First-principles data

* ZnGaInO₄ [No. 10], complex formed by N at the O position and a Zn-on-Ga antisite defect, Ga and Zn ordered in rows, charge +3, spin 1/2, on the O site with 1 Ga and 3 In at a mean 2.15 Å, about C1 symmetry, nucleus: Zn with 4 O at 1.88 to 2.07 Å, part of the defect, 2.74 Å from the atom with the most spin: r2SCAN on HSE06 geometries ⁶⁷Zn quadrupolar coupling constant CQ -29.1 MHz, local spin population from Voronoi analysis 0.004 electrons
* NiAl [Pm-3m], (4 3 -1) surface, unreconstructed, vicinal to (110): PBEsol (remark: not checked against measurements) surface energy per unit area 2.03 J/m2
* gas-phase dissociative ionization e⁻ + ZnEt2(SMe2) → ZnEt2⁺ + Me2S + 2 e⁻: PBE0-D3(BJ)//ωB97X-D3(BJ) (remark: not checked against measurements) Eth (thermochemical, 0 K) 8.22 eV
* pair of neutral Fe atoms in vacuum, lowest-energy electronic solution found, head-on encounter, energy as ECM: scalar-relativistic MP2 (remark: not checked against measurements; far from CCSD(T), as second order isn't enough) closest-approach distance at 1 eV 1.267 Å, closest-approach distance at 3 eV 1.246 Å, closest-approach distance at 10 eV 1.186 Å, closest-approach distance at 30 eV 1.074 Å
* Ir [No. 225], migration of the N interstitial: PBEsol + harmonic transition-state theory on rescaled r2SCAN geometries and vibrations (remark: the same calculation in r2SCAN missed its lab check on diffusivities) base-10 logarithm of the diffusivity D (m²/s) at 100 °C -35.3, base-10 logarithm of the diffusivity D (m²/s) at 400 °C -22.3, base-10 logarithm of the diffusivity D (m²/s) at 800 °C -16.3, effective activation energy of diffusivity, −kB d(ln D)/d(1/T), at 400 °C 2.16 eV, log10 D0 (D0 in m²/s, T = 400 °C) -6.1
* Cu + OH dissociation channel of the isolated Cu(OH) molecule: PBE0-D3(BJ)//ωB97X-D3(BJ) (remark: not checked against measurements) dissociation energy at 0 K 2.92 eV
* a single Cu adatom at a B step (with a triangular microfacet), with Ru in every second site of its edge, of Cu(111): transition-state theory on PBEsol (remark: the same calculation in r2SCAN+rVV10 missed its lab check on barriers; the added element's arrangement is assumed; only a scale, as the barrier is under 3 kT) adatom jump rate per path on the terrace at 25 °C 1.9e+11 s⁻¹, adatom jump rate per path on the terrace at 100 °C 3e+11 s⁻¹, adatom jump rate per path on the terrace at 250 °C 5e+11 s⁻¹, adatom jump rate per path on the terrace at 400 °C 6.8e+11 s⁻¹
* perovskite polymorph of SrTiO₃, (001) film at +1% biaxial strain, space group Ima2, pseudocubic axes a ≤ b, single domain at 0 K and fixed strain: LDA (remark: the same calculation in r2SCAN+rVV10 missed its lab check; the cell is polar, so this may be a frozen ferroelectric's response; its symmetry isn't settled; omits the quantum motion that keeps real SrTiO3 non-polar) out-of-plane differential permittivity averaged over fields from −1 to +1 MV/cm 139, induced out-of-plane polarisation at a field of 1 MV/cm 12.26 μC/cm², volumetric energy storage density (ESD) at 1 MV/cm applied across the film thickness 5.52 J/cm³
* elementary step CH₃OH* → CH₂OH* + H* on the Ni-terminated (100) surface of δ-Ni₂Si (axes b < a < c): harmonic transition-state theory on rev-vdW-DF2 (remark: this method missed its lab check on barriers) decadic logarithm of the forward rate coefficient in s⁻¹ at 200 °C 3.6, decadic logarithm of the forward rate coefficient in s⁻¹ at 300 °C 5.0, decadic logarithm of the forward rate coefficient in s⁻¹ at 400 °C 6.1, log10(k_rev/s⁻¹) at 300 °C, per site at unit coverages 8.9, common logarithm of the reaction probability per molecule striking the surface from the gas at 300 °C -4.2
* adsorbate-free Mo(110) surface, ordered monolayer of the carboxylic acid C19H38O2 (R-COOH → RCOO* + ½ H2, R = octadecyl), 1-molecule cell, 3.58 molecules/nm²: rev-vdW-DF2 (remark: not checked against measurements) work function of the bare surface 4.82 eV
* amorphous Si3N4 with 4.3 NH2 and 4.3 NH per nm², Si3H8 adsorbed, 1.16 nm² cell: transition-state theory on optB88-vdW//r2SCAN+rVV10 (remark: not checked against measurements; one patch of a glass that a learned potential made; the slab has a lower form) Arrhenius activation energy Ea,des for desorption of the intact molecule, T = 250 °C 0.59 eV, log10 of the molecular desorption rate constant in s⁻¹ at 150 °C 10.0, log10 of the molecular desorption rate constant in s⁻¹ at 250 °C 11.4, log10 of the molecular desorption rate constant in s⁻¹ at 350 °C 12.3, log10 of the molecular desorption rate constant in s⁻¹ at 450 °C 12.9
* AlCl3 on W(110): rev-vdW-DF2 (remark: some starts fell apart, so it may be short-lived) ΔE_ZPE,ads 0.01 eV, net QTAIM charge on the adsorbate -0.37 e, Δφ on adsorption at 1.14 nm² per adsorbate 0.36 eV, top harmonic vibrational frequency of the adsorbed species 510 cm-1
* free-standing (011) slab of monoclinic (P21/c) ZrO₂ with 8 cation layers, adsorbate-free: PBEsol on r2SCAN+rVV10 geometries (remark: not checked against measurements) surface energy per unit area (mean of both faces) 1.49 J/m2, excess energy over the monoclinic bulk crystal (space group P21/c) 441.0 meV per cation, absolute difference in E_vac between the top and bottom surfaces 0.00 eV
* gaseous Nb(NtBu)F, name: (tert-butylimido)fluoroniobium: ωB97M-V//ωB97X-D3(BJ) energy change of the cation on relaxation from the neutral geometry -0.24 eV
* isolated neutral Mg–Br atom pair, energy: CM frame, scattering: classical, potential: repulsive part, state: lowest found: scalar-relativistic CCSD(T) (remark: not checked against measurements; the basis may hold a barely bound electron too tightly) σMT(E = 300 eV) 1.88 Å², σMT(E = 1000 eV) 0.932 Å², σMT(E = 3000 eV) 0.423 Å²
* GaN [No. 186], Mg substituting for Ga at a c-type threading screw dislocation (TSD), screw dislocation, b = [0001], line parallel to b, lowest-energy core configuration found, 1 defect per 10.4 Å of dislocation length: HSE06 on r2SCAN geometries (remark: the same calculation in r2SCAN missed its lab check in Si) binding energy to the dislocation (positive = attractive) for a mid-gap Fermi level, charge state 0 at the core and -1 in the bulk 0.83 eV, dislocation binding energy of the defect with charge 0, positive if attractive 2.33 eV, dislocation binding energy of the defect with charge -1, positive if attractive 0.73 eV
* an isolated pair of neutral Be and Rh atoms, lowest electronic state found, relative to the separate atoms: scalar-relativistic r2SCAN (remark: not checked against measurements) E_int at R = 1.5 Å -0.603 eV, E_int at R = 1.6 Å -1.712 eV
* 2H-WSe2 [P63/mmc], N on Se's site: DD-RSH-CAM nearest-neighbor N-W distance (charge state 0) 1.99 Å, N off-site displacement, q = 0 0.71 Å, nearest-neighbor N-W distance (charge state -1) 2.01 Å, N off-site displacement, q = -1 0.67 Å
* Mo(NH₃)Br(ad) → Mo(NH₃)(ad) + Br(ad) on β-Mo₂N(001) (Mo/N-terminated): RPBE//rev-vdW-DF2 (remark: this method puts whole depositions too far uphill) reaction energy at infinite separation of the adsorbed species 0.19 eV
* OH-terminated amorphous Al₂O₃ (7.2 OH nm⁻²), reaction W(CO)6 → W(CO)5* + CO at a full inhibitor layer of aniline (bound by aniline + OH* → C6H6N* + H2O; 4.5 per nm²), less one molecule per cell,, slab cell with a surface area of 1.11 nm²: HSE06-D3(BJ)//r2SCAN+rVV10 (remark: not checked against measurements; from a constrained structure, not a true saddle; one patch of a glass that a learned potential made; the slab has a lower form) TS energy relative to separated reactants 2.32 eV, activation energy Ea referenced to the adsorbed state 2.91 eV, change in transition-state energy on inhibition, inhibited minus uninhibited, most favourable site on each surface 1.85 eV
* O-covered Ge(100) at 1.6 O atoms/nm², starting from the clean p(2×2) buckled-dimer surface, A = 1.28 nm² per surface cell: HSE06//r2SCAN+rVV10 (remark: a rebuilt layer, which a real surface needn't reach; r2SCAN+rVV10 missed its lab check on level shifts) E_HOMO of the slab's top half (vs. vacuum level) -5.34 eV, CBM of the slab's upper half vs. vacuum -4.35 eV
* polar orthorhombic (Pca21) ZrO2 with Al on 6.25% of the cation sites and compensating vacancies on 1.56% of the O sites, (111) film at -1% biaxial strain, one quasi-random Zr30Al2O63 cell, lowest unconstrained path found for polarization reversal in 32 formula units: LDA (remark: not checked against measurements; the polar phase is strongly distorted) ΔEsw (switching barrier) 19.3 meV per formula unit
* OH-terminated amorphous SiO₂ (4.1 OH nm⁻²), reaction O-H* + Si(nPr)(OMe)3 → O-Si(nPr)(OMe)2* + MeOH (Si(nPr)(OMe)3 = trimethoxy(propyl)silane), supercell area 1.45 nm², p_gas = 10 Pa: transition-state theory on HSE06-D3(BJ)//r2SCAN+rVV10 (remark: r2SCAN+rVV10 missed its lab check on sticking probabilities; one patch of a glass that a learned potential made; the slab has a lower form) Arrhenius activation energy for reaction from the adsorbed state (250 °C) 1.41 eV, base-10 logarithm of the unimolecular rate constant from the adsorbed state in s⁻¹ at 250 °C -1.6, log10 of the backward rate constant (s⁻¹) at 250 °C 0.2, log10 of the reaction probability at 250 °C -8.3
* T-phase (P42/nmc) Hf₀.₅Zr₀.₅O₂ (112) film with 8 layers of metal ions and vacuum on both sides, cations ordered in alternating Hf and Zr planes, 3 NH₃ added to each face of the 37 Å² surface cell, Miller indices for a 3.6 × 3.6 × 5.2 Å cell: r2SCAN+rVV10 (remark: not checked against measurements; it may have no barrier to the lower form; only metastable) avg. Bader charge of surface O (CN = 3) -1.31 e, average bond length d_avg between surface OH and its 2 coordinating cations 2.20 Å, mean net Bader charge of OH bridging 2 cations at the surface -0.74 e
* model native oxide of Cu: Cu₂O(100), bridging OH coverage 5.6 per nm², reaction Ru(chd)(CO)3 → C9H7O3Ru* + H* (by C-H scission; Ru(chd)(CO)3 = tricarbonyl(1,3-cyclohexadiene)ruthenium), supercell area 1.43 nm², p_gas = 10 Pa: transition-state theory on rev-vdW-DF2//r2SCAN+rVV10 (remark: this method missed its lab check on sticking probabilities; a lower path may exist; with estimated vibrations) base-10 logarithm of the unimolecular rate constant from the adsorbed state in s⁻¹ at 250 °C -5.5
* rock salt AlN with Sc on 41.7% of the cation sites, stress-free, one quasi-random Al28Sc20N48 cell: HSE06 on r2SCAN+rVV10 geometries (remark: the same calculation in r2SCAN+rVV10 missed its lab check) total energy difference with respect to the wurtzite phase 92.0 meV per formula unit
* reaction of Ni(CH₂CHCH₂)₂ with N₂H₄ to form Ni(CH₂CHCH₂)(NH₂NH) and CH₃CHCH₂ in the gas phase: ωB97M-V//ωB97X-D3(BJ) ratio of the Eckart tunneling-corrected to the uncorrected rate constant for the highest TS at 100 °C 2.9, ratio of the Eckart tunneling-corrected to the uncorrected rate constant for the highest TS at 200 °C 1.9, ratio of the Eckart tunneling-corrected to the uncorrected rate constant for the highest TS at 300 °C 1.5, ratio of the Eckart tunneling-corrected to the uncorrected rate constant for the highest TS at 400 °C 1.4
* the gas-phase dissociative electron attachment e⁻ + AlMe2(SMe) → AlMe(SMe)⁻ + CH3: CCSD(T)//ωB97X-D3(BJ) (remark: not checked against measurements) Eth (thermochemical, 0 K) 2.03 eV
* amorphous In-Ga-Zn-O (In:Ga:Zn = 1:1:4), H atom (neighbours Zn at 1.63 Å (which has 3 O), Ga at 1.83 Å (4 O); nearest O at 2.42 and 2.43 Å) at an O vacancy holding one H (charge 0; as H on metal; the missing O was bonded to 2 Ga and 2 Zn; nearest metals Zn at 1.4 Å, Ga at 1.9 Å, Ga at 2.3 Å, Zn at 2.6 Å and Zn at 3.0 Å): r2SCAN (remark: a learned potential made the glass; this form is never the stable one in HSE06) s-orbital spin population in the atom's PAW sphere 0.031 electrons
* polar orthorhombic (Pca21) Hf0.5Zr0.5O2 with Y on 6.25% of the cation sites and F on 3.12% of the anion sites, stress-free, one quasi-random Hf15Zr15Y2O62F2 cell: HSE06 (remark: not checked against measurements) BH 208 GPa, isotropic aggregate shear modulus, (GV + GR)/2 109 GPa
* Ru(0001) (clean surface), reaction RuO4 → RuO3* + O* at a full inhibitor layer of 3-hexyne (bound by hexyne → C6H9* + ½ H2; 3.2 per nm²), less one molecule per cell,, slab cell with a surface area of 1.57 nm²: r2SCAN+rVV10 (remark: not checked against measurements; other bonds change too) reaction energy from the separated reactants to the adsorbed products -5.16 eV
* one adsorbed Rh atom at an A-type step (square microfacet) of Rh(111) with an alternating Rh–Cu step edge: transition-state theory on r2SCAN+rVV10 with PBEsol's prefactor (remark: this method missed its lab check on barriers; the slab's magnetism may be an artefact; the added element's arrangement is assumed) adatom jump rate per path on the terrace at 25 °C 3.6e+08 s⁻¹, adatom jump rate per path on the terrace at 100 °C 2.1e+09 s⁻¹, adatom jump rate per path on the terrace at 250 °C 1.6e+10 s⁻¹, adatom jump rate per path on the terrace at 400 °C 5e+10 s⁻¹